[PBEsol on r2SCAN geometries] Bi on Ta's site in amorphous Ta4N, mean over sites (remark: not checked against measurements; a learned potential made the glass; some hops differ from the host atom's; only 2 sites gave a value; sites were chosen for an easy hop of the host's atom): vacancy binding energy, E_b, with a neighbouring Ta vacancy (positive if attractive) = 0.59 eV
[r2SCAN-D4/SMD//B3LYP-D4] aqueous peracetic acid oxidation of Si–H in Si(SiH3)(OH)2-H with HF present, a cluster model of Si, 3 more explicit waters, c(etchant) = 1 mol/L, etchant preassembled, oxidation in multiple steps (remark: this method missed its lab check): activation free energy at 25 °C (largest rise from the reactants or any earlier minimum) = 49.0 kJ/mol, log₁₀(k_TST/s⁻¹) per bond (25 °C, [preassociated etchant] = 1 M) = 4.2